Simulation summary

r2SCAN gives TaIr₃Al₂ [No. 123] a density of states N(E) averaged over approximately EF ± 0.2 eV of 0.258 states/eV per atom, an isotropic shear modulus μ (Hill approximation) of 144.1 GPa, a Hill-averaged Young's modulus of 367.0 GPa, a C11 of 473.6 GPa, a C12 of 154.7 GPa and a C13 of 186.4 GPa.